First-principles data

* Mg4W3Mo2N10H2 (P6_3/mmc): the learned potential PET-MAD (at r2SCAN+rVV10's structures) energy of formation ΔE_f from a machine-learned interatomic potential -0.938 eV atom⁻¹, MLIP-predicted E(compound) − E(mixture of competing compositions) 0.0 meV per atom, ML-potential pressure P at the DFT lattice parameters 1.8 GPa